Simulation summary

Formula  Symmetry  Functional  Shear modulus [GPa]  Young's modulus [GPa]
Zr3Mn3N  Fd-3m  r2SCAN meta-GGA  90  214
HfTi4Mn2  R-3m  r2SCAN meta-GGA  57  144
Ca2VWO6  P21/c  r2SCAN+U  92  234
Fe3TeI4  P213  r2SCAN+U+rVV10  8  20